Simulation summary

a-InGaZnO₄ cooled at a rate of 270 × 10¹² K/s, Ga atom (bonded to 5 O; to 4 O without the defect; 3.52 Å from the defect) at an O vacancy holding two H (charge 0; as two H on metals; the missing O was bonded to 2 In and 2 Zn; nearest metals Zn at 1.8 Å, Zn at 2.0 Å, In at 2.2 Å, Ga at 3.4 Å and Ga at 3.5 Å); LAK on r2SCAN geometries (remark: such values missed their lab check; a learned potential made the glass; includes a lasting rearrangement of the glass; the sign means little, as η is near 1); gallium-71 quadrupolar coupling C_Q -14.1 MHz
amorphous Ga2O3, Ga atom (bonded to 5 O at 1.83 to 1.98 Å), defect-free, quenched sample 1; r2SCAN with semicore states (remark: such values missed their lab check; a learned potential made the glass; the sign means little, as η is near 1); gallium-71 quadrupolar coupling C_Q 18.5 MHz
a-InGaO (In:Ga = 1:1), Ga atom (bonded to 4 O; 2.78 Å from the defect) at interstitial H (charge +1; as a hydroxyl; nearest metals In at 2.6 Å, In at 2.7 Å, Ga at 2.8 Å, In at 2.8 Å and Ga at 2.9 Å); HSE06 on r2SCAN geometries (remark: such values missed their lab check; a learned potential made the glass); gallium-71 quadrupolar coupling C_Q -14.0 MHz
amorphous phase of In-Ga-Zn-O with 1:3:2 cation stoichiometry, Ga atom (bonded to 4 O; 3.29 Å from the defect) at interstitial H (charge +1; as a hydroxyl; nearest metals Ga at 2.3 Å, Zn at 2.4 Å, Ga at 3.3 Å, Zn at 3.3 Å and Zn at 3.4 Å); HSE06 on r2SCAN geometries (remark: such values missed their lab check; a learned potential made the glass); gallium-71 quadrupolar coupling C_Q -19.2 MHz
amorphous phase of In-Ga-Zn-O with 5:1:6 cation stoichiometry, Ga atom (bonded to 4 O; 3.94 Å from the defect) at interstitial H (charge +1; as a hydroxyl; nearest metals Zn at 2.3 Å, In at 2.4 Å, In at 2.5 Å, Zn at 2.6 Å and In at 3.0 Å); HSE06 on r2SCAN geometries (remark: such values missed their lab check; a learned potential made the glass); gallium-71 quadrupolar coupling C_Q 19.3 MHz
amorphous phase of In-Ga-Zn-O with 4:1:1 cation stoichiometry, Ga atom (bonded to 5 O; 3.95 Å from the defect) at an O vacancy holding one H (charge +1; as H on metal; the missing O was bonded to 3 In and 1 Ga; nearest metals In at 2.1 Å, Ga at 2.2 Å, In at 2.3 Å, In at 2.7 Å and Zn at 3.0 Å); r²SCAN (remark: such values missed their lab check; a learned potential made the glass); gallium-71 quadrupolar coupling C_Q 10.1 MHz; η (EFG) 0.50
amorphous In-Ga-Zn oxide (In:Ga:Zn = 1:4:1), Ga atom (bonded to 5 O; 3.29 Å from the defect) at interstitial H (charge -1; as a hydroxyl; nearest metals Ga at 2.4 Å, Ga at 2.5 Å, Ga at 2.9 Å, In at 3.1 Å and Ga at 3.3 Å); r²SCAN (remark: such values missed their lab check; a learned potential made the glass; metals trap two of the electrons, and in HSE06 such forms are almost never as stable as charge +1); gallium-71 quadrupolar coupling C_Q 15.8 MHz; η (EFG) 0.23
a-GaZnO (Ga:Zn = 2:1), Ga atom (with a share of the trapped electrons; neighbours O at 1.84, 1.89 and 2.01 Å; nearest metal Ga at 2.42 Å; 2.49 Å from the defect) at an O vacancy holding one H (charge -1; as H on metal; the missing O was bonded to 3 Ga; nearest metals Ga at 1.8 Å, Ga at 2.4 Å, Ga at 2.5 Å, Ga at 2.6 Å and Zn at 3.0 Å); HSE06 on r2SCAN geometries (remark: such values missed their lab check; a learned potential made the glass; metals trap two of the electrons, and in HSE06 such forms are almost never as stable as charge +1); gallium-71 quadrupolar coupling C_Q -32.5 MHz; η (EFG) 0.64
a-InGaO (In:Ga = 3:1), Ga atom (bonded to 5 O; 3.52 Å from the defect) at an O vacancy holding one H (charge +1; as H on metal; the missing O was bonded to 3 In and 1 Ga; nearest metals In at 2.0 Å, In at 2.2 Å, In at 2.3 Å, Ga at 2.9 Å and In at 3.7 Å); LAK on r2SCAN geometries (remark: such values missed their lab check; a learned potential made the glass); gallium-71 quadrupolar coupling C_Q 16.7 MHz
a-InGaO (In:Ga = 1:5), Ga atom (bonded to 4 O at 1.82 to 1.87 Å) (the lower in coupling of 2 such), pristine structure from quench run 1; LAK on r2SCAN geometries (remark: such values missed their lab check; a learned potential made the glass); gallium-71 quadrupolar coupling C_Q -14.1 MHz
amorphous phase of In-Ga-Zn-O with 2:3:1 cation stoichiometry, Ga atom (bonded to 4 O; 3.99 Å from the defect) at an O vacancy holding one H (charge +1; as H on metal; the missing O was bonded to 2 In, 1 Ga and 1 Zn; nearest metals Ga at 1.8 Å, In at 2.1 Å, Zn at 2.5 Å, In at 2.5 Å and In at 3.6 Å); r²SCAN (remark: such values missed their lab check; a learned potential made the glass); gallium-71 quadrupolar coupling C_Q -19.7 MHz; η (EFG) 0.25
amorphous In-Ga-Zn oxide (In:Ga:Zn = 2:1:1), Ga atom (bonded to 4 O; 3.82 Å from the defect) at an O vacancy holding two H (charge +2; as one H on metal and a hydroxyl; the missing O was bonded to 2 In and 2 Zn; nearest metals Zn at 1.9 Å, In at 2.2 Å, In at 2.2 Å, Zn at 2.6 Å and Zn at 3.5 Å); HSE06 on r2SCAN geometries (remark: such values missed their lab check; a learned potential made the glass; the sign means little, as η is near 1); gallium-71 quadrupolar coupling C_Q 20.2 MHz
a-InGaO (In:Ga = 1:2), Ga atom (bonded to 4 O; 2.67 Å from the defect) at interstitial H (charge +1; as a hydroxyl; nearest metals Ga at 2.3 Å, In at 2.5 Å, Ga at 2.7 Å, Ga at 2.8 Å and In at 3.1 Å); r²SCAN (remark: such values missed their lab check; a learned potential made the glass); gallium-71 quadrupolar coupling C_Q 6.0 MHz; η (EFG) 0.50
amorphous phase of In-Ga-Zn-O with 1:2:1 cation stoichiometry, Ga atom (bonded to 4 O at 1.83 to 1.91 Å) (the lower in coupling of 2 such), pristine structure from quench run 3; r2SCAN with semicore states (remark: such values missed their lab check; a learned potential made the glass); gallium-71 quadrupolar coupling C_Q 20.7 MHz
amorphous phase of In-Ga-Zn-O with 2:2:1 cation stoichiometry, Ga atom (bonded to 4 O; 2.58 Å from the defect) at interstitial H (charge -1; as a hydroxyl; nearest metals Ga at 2.6 Å, In at 2.6 Å, Ga at 2.6 Å, In at 2.7 Å and Ga at 3.1 Å); HSE06 on r2SCAN geometries (remark: such values missed their lab check; a learned potential made the glass; it may ionize in a larger cell; metals trap two of the electrons, and in HSE06 such forms are almost never as stable as charge +1); gallium-71 quadrupolar coupling C_Q -32.9 MHz
a-InGaO (In:Ga = 2:1), Ga atom (bonded to 5 O; to 4 O without the defect; 3.11 Å from the defect) at an O vacancy (charge +2; the missing O was bonded to 1 In and 2 Ga; nearest metals Ga at 2.3 Å, Ga at 2.4 Å, In at 2.4 Å, Ga at 3.1 Å and Ga at 3.1 Å); r²SCAN (remark: such values missed their lab check; a learned potential made the glass; the structure isn't a minimum in HSE06; includes a lasting rearrangement of the glass); gallium-71 quadrupolar coupling C_Q 12.3 MHz; η (EFG) 0.69
amorphous phase of In-Ga-Zn-O with 1:1:2 cation stoichiometry, Ga atom (bonded to 4 O; 3.39 Å from the defect) at an O vacancy (charge 0; the missing O was bonded to 1 In and 2 Ga; nearest metals Ga at 1.5 Å, Ga at 1.6 Å, In at 2.3 Å, Zn at 3.1 Å and Ga at 3.4 Å); r²SCAN (remark: such values missed their lab check; a learned potential made the glass); gallium-71 quadrupolar coupling C_Q 18.6 MHz; η (EFG) 0.38
a-GaZnO (Ga:Zn = 1:5), Ga atom (bonded to 4 O; 3.65 Å from the defect) at an O vacancy holding one H (charge +1; as H on metal; the missing O was bonded to 1 Ga and 3 Zn; nearest metals Zn at 1.5 Å, Zn at 2.1 Å, Zn at 2.1 Å, Ga at 2.4 Å and Zn at 3.4 Å); r²SCAN (remark: such values missed their lab check; a learned potential made the glass; the sign means little, as η is near 1); gallium-71 quadrupolar coupling C_Q -5.6 MHz; η (EFG) 0.99
amorphous phase of In-Ga-Zn-O with 1:1:4 cation stoichiometry, Ga atom (bonded to 4 O at 1.78 to 1.87 Å), pristine structure from quench run 4; r²SCAN (remark: such values missed their lab check; a learned potential made the glass); gallium-71 quadrupolar coupling C_Q -16.9 MHz; η (EFG) 0.62